Calculated properties

* InP (indium phosphide) in F-43m, No. 216, in shear on (111) along [-1-12], other stresses relaxed: DFT-r2SCAN (remark: not checked against measurements; approximate; only a few wavevectors were tested) ideal strength (true stress, limited by elastic instability) 8.66 GPa, critical engineering shear strain γc for the first lattice instability 28.8 %
* beta-silicon nitride, As at the Si position (As_Si): DD-RSH-CAM (remark: this method missed its lab check) (+1/−1) thermodynamic transition level above the valence band edge 3.91 eV, (+1/−1) thermodynamic transition level below the conduction band edge 2.97 eV, (−1/−3) thermodynamic transition level above the valence band edge 5.64 eV, (−1/−3) thermodynamic transition level below the conduction band edge 1.24 eV